Computed values

- tetragonal Cu2WS4 (001) with an orthorhombic SrRuO3 (010) overlayer: r²SCAN+rVV10 minimum distance across the interface d_min 2.28 angstrom, interface dipole -0.42 eV
- orthorhombic ThS2 (001) with a tetragonal FePt (100) overlayer: r²SCAN+rVV10 minimum distance across the interface d_min 2.27 angstrom, interface dipole 0.31 eV
- I4/mmm Hf3Te2(001) on P4/nmm BaHBr(001): r²SCAN+rVV10 minimum distance across the interface d_min 3.50 angstrom, interface dipole -0.31 eV
- tetragonal TeO2 (110) with an orthorhombic HfSi (001) overlayer: r²SCAN+rVV10 minimum distance across the interface d_min 1.91 angstrom, interface dipole -0.33 eV
- cubic FeSi (100) with a tetragonal FeF2 (001) overlayer: r²SCAN+rVV10 minimum distance across the interface d_min 1.90 angstrom, interface dipole -0.73 eV
- tetragonal SrMoO4 (101) with a hexagonal Ti2AlC (0001) overlayer: r²SCAN+rVV10 minimum distance across the interface d_min 1.97 angstrom, interface dipole 2.97 eV
- P-421c Pd4S(100) on P4/nmm LaCuOSe(101): r²SCAN+rVV10 minimum distance across the interface d_min 2.07 angstrom, interface dipole 0.69 eV
- trigonal GeO2 (10-11) with a rock-salt NaI (100) overlayer: r²SCAN+rVV10 minimum distance across the interface d_min 2.13 angstrom